DFT results

We ran hybrid DFT (HSE06) on the neutral point defect Kr_i in Ca6InO8 (Fm-3m) (supercell size: 30 atoms) and found that its DOS near EF (about ±0.4 eV) is 0.232 states/eV per atom.

When the point defect Sb_Pd (site 2 of 2) in D024 Pd3Ti (P6_3/mmc) (1/36 substitution) is calculated with rMS-RPBEl, the DOS near EF (about ±0.4 eV) is 0.650 states/eV per atom.

We ran DFT (PBEsol) on Ag4CdSc8Zn3 (Fmm2) and found that its formation energy per atom is -0.33 eV per atom.

We ran DFT (r2SCAN) on the (110) surface of RuZn4 (I4/m) (4.4 Å film) and found that its DOS near EF (about ±0.2 eV) is 0.525 states/eV per atom.

When a (110) slab of FeMoV2 (Fm-3m) (t_film = 6.2 Å) is calculated with DFT (r2SCAN), the DOS near EF (about ±0.2 eV) is 0.963 states/eV per atom.

When CsBr2 (C2/m) is calculated with hybrid DFT (HSE06), the formation energy per atom is -1.37 eV per atom.

We ran PBEsol+D3(BJ) on BCuSSe (Cc) (remark: doubtful: it includes the strain energy of another functional's geometry) and found that its formation energy per atom is -0.28 eV per atom.

When a 2D slab of Cl6HgPt (C2/m) (number of layers: 1) is calculated with HSE06+D3, the theoretical Eg (direct) is 2.485 eV.

We ran hybrid DFT (HSE06) on a (110) slab of La2Mg3Sr (P4/mmm) (t_film = 8.4 Å) (remark: doubtful) and found that its DOS near EF (about ±0.2 eV) is 0.874 states/eV per atom.

When the point defect Si_O in magnetite (Fe3O4) (12.5% Si-doped) is calculated with DFT (r2SCAN) (remark: doubtful: the run may have ended in a false, metastable or unconverged electronic or spin state), the DOS near EF (about ±0.4 eV) is 0.675 states/eV per atom, the spin polarisation in the vicinity of the Fermi level is -56.74 %, the M_tot per cell is 23.93 Bohr magnetons and the largest local spin magnetic moment μ_spin is 3.822 Bohr magnetons.

We ran DSH on the neutral point defect V_Th in AtNTh (P4/nmm) (supercell size: 24 atoms) and found that its theoretical largest spacing between adjacent energy levels near the Fermi level is 1.681 eV, its theoretical gap between the highest occupied and lowest unoccupied levels is 0.000 eV, its M_tot per cell is 4 Bohr magnetons and its largest local spin magnetic moment μ_spin is 0.524 Bohr magnetons.

When Au3InSn3 (R-3) is calculated with DFT (PBEsol), the DOS near EF (about ±0.4 eV) is 0.421 states/eV per atom.

When the (001) surface of Sr2Sn (Pnma) (5.0 Å film) is calculated with HSEsol, the theoretical Eg (direct) is 0.265 eV.

When a neutral Mg-on-Pt antisite (site 1 of 3) in Mg4Pt5Al (P4/mmm) (40-atom cell) is calculated with hybrid DFT (HSE06), the DOS near EF (about ±0.4 eV) is 0.203 states/eV per atom.

When the neutral point defect Rh_i in Al6BaRh (P4/mmm) (supercell size: 32 atoms) is calculated with WC, the DOS near EF (about ±0.4 eV) is 0.400 states/eV per atom.

When AuCu4Zr (F-43m) is calculated with DFT (LDA), the DOS near EF (about ±0.4 eV) is 0.443 states/eV per atom.